Computed values

We ran G0W0@ωB97X-D3(BJ)//ωB97X-D3(BJ) on gaseous ZnMeBr (name: bromo(methyl)zinc) and found that its ionisation energy of occupied level 1, counted from the highest, degenerate levels grouped is 10.6 eV.

We ran G0W0@ωB97X-D3(BJ)//ωB97X-D3(BJ) on gaseous NbF4(NEtMe) (name: (ethylmethylamido)tetrafluoroniobium) (remark: not checked against measurements) and found that its ionisation energy of occupied level 1, counted from the highest, degenerate levels grouped is 10.3 eV, its ionisation energy of occupied level 2, counted from the highest, degenerate levels grouped is 12.8 eV, its ionisation energy of occupied level 3, counted from the highest, degenerate levels grouped is 13.6 eV, its ionisation energy of occupied level 4, counted from the highest, degenerate levels grouped is 13.7 eV, its ionisation energy of occupied level 5, counted from the highest, degenerate levels grouped is 14.1 eV and its ionisation energy of occupied level 6, counted from the highest, degenerate levels grouped is 14.3 eV.

We ran G0W0@ωB97X-D3(BJ)//ωB97X-D3(BJ) on gaseous TeHEt (name: ethylhydridotellurium) and found that its ionisation energy of occupied level 1, counted from the highest, degenerate levels grouped is 8.1 eV.

We ran G0W0@ωB97X-D3(BJ)//ωB97X-D3(BJ) on gaseous WCl(OH) (name: chloro(hydroxo)tungsten) (remark: not checked against measurements; a ground state's spin is unsure) and found that its ionisation energy of occupied level 1, counted from the highest, degenerate levels grouped is 7.1 eV, its ionisation energy of occupied level 2, counted from the highest, degenerate levels grouped is 8.6 eV, its ionisation energy of occupied level 3, counted from the highest, degenerate levels grouped is 8.6 eV, its ionisation energy of occupied level 4, counted from the highest, degenerate levels grouped is 12.4 eV, its ionisation energy of occupied level 5, counted from the highest, degenerate levels grouped is 13.4 eV and its ionisation energy of occupied level 6, counted from the highest, degenerate levels grouped is 13.9 eV.

We ran G0W0@ωB97X-D3(BJ)//ωB97X-D3(BJ) on gaseous Ge(NH2) (name: amidogermanium) (remark: not checked against measurements) and found that its ionisation energy of occupied level 1, counted from the highest, degenerate levels grouped is 6.9 eV, its ionisation energy of occupied level 2, counted from the highest, degenerate levels grouped is 10.4 eV, its ionisation energy of occupied level 3, counted from the highest, degenerate levels grouped is 10.7 eV, its ionisation energy of occupied level 4, counted from the highest, degenerate levels grouped is 11.4 eV, its ionisation energy of occupied level 5, counted from the highest, degenerate levels grouped is 16.5 eV and its ionisation energy of occupied level 6, counted from the highest, degenerate levels grouped is 16.8 eV.

When gaseous P(SH)2 (name: bis(sulfanyl)phosphorus) is calculated with G0W0@ωB97X-D3(BJ)//ωB97X-D3(BJ) (remark: not checked against measurements), the ionisation energy of occupied level 1, counted from the highest, degenerate levels grouped is 7.7 eV, the ionisation energy of occupied level 2, counted from the highest, degenerate levels grouped is 9.8 eV, the ionisation energy of occupied level 3, counted from the highest, degenerate levels grouped is 10.2 eV, the ionisation energy of occupied level 4, counted from the highest, degenerate levels grouped is 10.5 eV, the ionisation energy of occupied level 5, counted from the highest, degenerate levels grouped is 10.9 eV and the ionisation energy of occupied level 6, counted from the highest, degenerate levels grouped is 11.1 eV.

We ran G0W0@ωB97X-D3(BJ)//ωB97X-D3(BJ) on gaseous PtCl2(CO) (name: carbonyldichloroplatinum) (remark: not checked against measurements) and found that its ionisation energy of occupied level 1, counted from the highest, degenerate levels grouped is 10.0 eV, its ionisation energy of occupied level 2, counted from the highest, degenerate levels grouped is 10.5 eV, its ionisation energy of occupied level 3, counted from the highest, degenerate levels grouped is 11.3 eV, its ionisation energy of occupied level 4, counted from the highest, degenerate levels grouped is 11.8 eV, its ionisation energy of occupied level 5, counted from the highest, degenerate levels grouped is 12.1 eV and its ionisation energy of occupied level 6, counted from the highest, degenerate levels grouped is 12.7 eV.

When gaseous AlMe2(SMe) (name: (methanethiolato)dimethylaluminium) is calculated with G0W0@ωB97X-D3(BJ)//ωB97X-D3(BJ), the ionisation energy of occupied level 1, counted from the highest, degenerate levels grouped is 9.2 eV.

We ran G0W0@ωB97X-D3(BJ)//ωB97X-D3(BJ) on gaseous SiF3(NEtMe) (name: (ethylmethylamino)trifluorosilane) and found that its ionisation energy of occupied level 1, counted from the highest, degenerate levels grouped is 9.7 eV, its ionisation energy of occupied level 2, counted from the highest, degenerate levels grouped is 12.8 eV, its ionisation energy of occupied level 3, counted from the highest, degenerate levels grouped is 13.3 eV, its ionisation energy of occupied level 4, counted from the highest, degenerate levels grouped is 13.8 eV, its ionisation energy of occupied level 5, counted from the highest, degenerate levels grouped is 14.4 eV and its ionisation energy of occupied level 6, counted from the highest, degenerate levels grouped is 14.9 eV.

When gaseous iPrOH (name: isopropanol) is calculated with G0W0@ωB97X-D3(BJ)//ωB97X-D3(BJ), the ionisation energy of occupied level 1, counted from the highest, degenerate levels grouped is 10.7 eV, the ionisation energy of occupied level 2, counted from the highest, degenerate levels grouped is 12.0 eV, the ionisation energy of occupied level 3, counted from the highest, degenerate levels grouped is 13.1 eV, the ionisation energy of occupied level 4, counted from the highest, degenerate levels grouped is 13.4 eV, the ionisation energy of occupied level 5, counted from the highest, degenerate levels grouped is 13.8 eV and the ionisation energy of occupied level 6, counted from the highest, degenerate levels grouped is 14.1 eV.

When gaseous MoOBr2 (name: dibromooxomolybdenum) is calculated with G0W0@ωB97X-D3(BJ)//ωB97X-D3(BJ) (remark: not checked against measurements), the ionisation energy of occupied level 1, counted from the highest, degenerate levels grouped is 9.3 eV, the ionisation energy of occupied level 2, counted from the highest, degenerate levels grouped is 10.0 eV, the ionisation energy of occupied level 3, counted from the highest, degenerate levels grouped is 11.1 eV, the ionisation energy of occupied level 4, counted from the highest, degenerate levels grouped is 11.5 eV, the ionisation energy of occupied level 5, counted from the highest, degenerate levels grouped is 11.5 eV and the ionisation energy of occupied level 6, counted from the highest, degenerate levels grouped is 12.0 eV.

We ran G0W0@ωB97X-D3(BJ)//ωB97X-D3(BJ) on gaseous Sb(NMe2) (name: (dimethylamido)antimony) (remark: not checked against measurements; a ground state's spin is unsure) and found that its ionisation energy of occupied level 1, counted from the highest, degenerate levels grouped is 7.0 eV, its ionisation energy of occupied level 2, counted from the highest, degenerate levels grouped is 8.2 eV, its ionisation energy of occupied level 3, counted from the highest, degenerate levels grouped is 8.5 eV, its ionisation energy of occupied level 4, counted from the highest, degenerate levels grouped is 9.6 eV, its ionisation energy of occupied level 5, counted from the highest, degenerate levels grouped is 10.9 eV and its ionisation energy of occupied level 6, counted from the highest, degenerate levels grouped is 11.5 eV.

When gaseous PF2Cl (name: chlorodifluorophosphine) is calculated with G0W0@ωB97X-D3(BJ)//ωB97X-D3(BJ), the ionisation energy of occupied level 1, counted from the highest, degenerate levels grouped is 11.4 eV, the ionisation energy of occupied level 2, counted from the highest, degenerate levels grouped is 12.9 eV, the ionisation energy of occupied level 3, counted from the highest, degenerate levels grouped is 15.8 eV, the ionisation energy of occupied level 4, counted from the highest, degenerate levels grouped is 16.1 eV, the ionisation energy of occupied level 5, counted from the highest, degenerate levels grouped is 16.8 eV and the ionisation energy of occupied level 6, counted from the highest, degenerate levels grouped is 18.1 eV.

We ran G0W0@ωB97X-D3(BJ)//ωB97X-D3(BJ) on gaseous Rh(Me-amd)2 (name: bis(N,N'-dimethylacetamidinato)rhodium) (remark: not checked against measurements) and found that its ionisation energy of occupied level 1, counted from the highest, degenerate levels grouped is 6.7 eV, its ionisation energy of occupied level 2, counted from the highest, degenerate levels grouped is 6.7 eV, its ionisation energy of occupied level 3, counted from the highest, degenerate levels grouped is 6.7 eV, its ionisation energy of occupied level 4, counted from the highest, degenerate levels grouped is 7.2 eV, its ionisation energy of occupied level 5, counted from the highest, degenerate levels grouped is 7.2 eV and its ionisation energy of occupied level 6, counted from the highest, degenerate levels grouped is 7.3 eV.

We ran G0W0@ωB97X-D3(BJ)//ωB97X-D3(BJ) on gaseous CrBr (name: chromium monobromide) (remark: not checked against measurements) and found that its ionisation energy of occupied level 1, counted from the highest, degenerate levels grouped is 8.2 eV, its ionisation energy of occupied level 2, counted from the highest, degenerate levels grouped is 8.5 eV, its ionisation energy of occupied level 3, counted from the highest, degenerate levels grouped is 9.1 eV, its ionisation energy of occupied level 4, counted from the highest, degenerate levels grouped is 9.6 eV, its ionisation energy of occupied level 5, counted from the highest, degenerate levels grouped is 10.2 eV and its ionisation energy of occupied level 6, counted from the highest, degenerate levels grouped is 10.5 eV.

When gaseous TiCl(NH2)3 (name: triamidochlorotitanium) is calculated with G0W0@ωB97X-D3(BJ)//ωB97X-D3(BJ) (remark: not checked against measurements), the ionisation energy of occupied level 1, counted from the highest, degenerate levels grouped is 9.9 eV, the ionisation energy of occupied level 2, counted from the highest, degenerate levels grouped is 11.3 eV, the ionisation energy of occupied level 3, counted from the highest, degenerate levels grouped is 12.0 eV, the ionisation energy of occupied level 4, counted from the highest, degenerate levels grouped is 13.1 eV, the ionisation energy of occupied level 5, counted from the highest, degenerate levels grouped is 13.5 eV and the ionisation energy of occupied level 6, counted from the highest, degenerate levels grouped is 16.4 eV.

When gaseous Ru(dmbd)(CO)2 (name: dicarbonyl(2,3-dimethylbutadiene)ruthenium) is calculated with G0W0@ωB97X-D3(BJ)//ωB97X-D3(BJ) (remark: not checked against measurements), the ionisation energy of occupied level 1, counted from the highest, degenerate levels grouped is 7.9 eV, the ionisation energy of occupied level 2, counted from the highest, degenerate levels grouped is 8.5 eV, the ionisation energy of occupied level 3, counted from the highest, degenerate levels grouped is 8.8 eV, the ionisation energy of occupied level 4, counted from the highest, degenerate levels grouped is 9.9 eV, the ionisation energy of occupied level 5, counted from the highest, degenerate levels grouped is 11.0 eV and the ionisation energy of occupied level 6, counted from the highest, degenerate levels grouped is 12.7 eV.

We ran G0W0@ωB97X-D3(BJ)//ωB97X-D3(BJ) on gaseous PMe2(NCO) (name: (isocyanato)dimethylphosphine) and found that its ionisation energy of occupied level 1, counted from the highest, degenerate levels grouped is 9.1 eV, its ionisation energy of occupied level 2, counted from the highest, degenerate levels grouped is 10.8 eV, its ionisation energy of occupied level 3, counted from the highest, degenerate levels grouped is 12.2 eV, its ionisation energy of occupied level 4, counted from the highest, degenerate levels grouped is 12.8 eV, its ionisation energy of occupied level 5, counted from the highest, degenerate levels grouped is 14.3 eV and its ionisation energy of occupied level 6, counted from the highest, degenerate levels grouped is 14.6 eV.

When gaseous TeBr (name: tellurium monobromide) is calculated with G0W0@ωB97X-D3(BJ)//ωB97X-D3(BJ) (remark: not checked against measurements), the ionisation energy of occupied level 1, counted from the highest, degenerate levels grouped is 8.4 eV, the ionisation energy of occupied level 2, counted from the highest, degenerate levels grouped is 8.7 eV, the ionisation energy of occupied level 3, counted from the highest, degenerate levels grouped is 9.5 eV, the ionisation energy of occupied level 4, counted from the highest, degenerate levels grouped is 11.3 eV, the ionisation energy of occupied level 5, counted from the highest, degenerate levels grouped is 11.6 eV and the ionisation energy of occupied level 6, counted from the highest, degenerate levels grouped is 12.0 eV.

When gaseous Ir(C5Me5)(C2H4)2 (name: bis(ethylene)(pentamethylcyclopentadienyl)iridium) is calculated with G0W0@ωB97X-D3(BJ)//ωB97X-D3(BJ) (remark: not checked against measurements), the ionisation energy of occupied level 1, counted from the highest, degenerate levels grouped is 7.0 eV, the ionisation energy of occupied level 2, counted from the highest, degenerate levels grouped is 7.5 eV, the ionisation energy of occupied level 3, counted from the highest, degenerate levels grouped is 7.7 eV, the ionisation energy of occupied level 4, counted from the highest, degenerate levels grouped is 8.4 eV, the ionisation energy of occupied level 5, counted from the highest, degenerate levels grouped is 8.7 eV and the ionisation energy of occupied level 6, counted from the highest, degenerate levels grouped is 9.7 eV.